Calculated properties

crystal, method, E_f [eV/atom], observed
two-layer pseudowollastonite (monocalcium silicate), r2SCAN meta-GGA, -3.26, "formation enthalpy = -377.4 kcal/mol, or -3.273 eV/atom (α (pseudowollastonite), 298 K)"